Sc4InGeC2 (space group P-6m2), neutral In-on-Sc antisite (site 1 of 2), 32-atom cell
functional: hybrid DFT (HSE06)
density of states within about 0.4 eV of the Fermi energy: 0.232 states/eV per atom